formula; space group; functional; volume [Å^3/atom]
arsenopyrite-type RuSbTe; -; r²SCAN+rVV10; 22.1
Sc₄HfN₄; Cm; r2SCAN; 12.8
Pb₇Sn₈NbTe₁₆; Cm; r²SCAN+rVV10; 32.5
Sr6Cd5; I4/mmm; r2SCAN; 35.0